Computed values

According to SevenNet-l3i5 (machine-learned potential), Cr2Tl [I4/mmm] has a formation energy per atom of 0.5 eV/atom.